near-interface V_P at the Al2O3/InP(001) interface, In-terminated, 4.9 Å into the InP from interface 2, the lower cation-terminated (001) face of InP against Al2O3, at a site bonded to 4 In
functional: HISS
remark: one site in one model; the same calculation in HSE06 missed its lab check
effective electron correlation energy, U_eff, of the defect in charge state +2: -0.28 eV
effective electron correlation energy, U_eff, of the defect in charge state +1: 1.02 eV
effective electron correlation energy, U_eff, of the defect in charge state 0: -0.13 eV

O at an interstitial site in amorphous In-Ga-Zn oxide (In:Ga:Zn = 1:1:2 at. ratio), site hosting a peroxo group at defect charge 0, one O having Ga neighbors at 1.97 and 2.05 Å, its partner Ga at 1.92 Å and Zn at 1.95 Å
functional: r²SCAN
remark: a learned potential made the glass; not checked against measurements, and a related check on crystals missed; a single hole may be bound too weakly; one site in one model; includes a lasting rearrangement of the glass; a lower form of another sort isn't counted
effective two-electron correlation energy (U_eff): -0.69 eV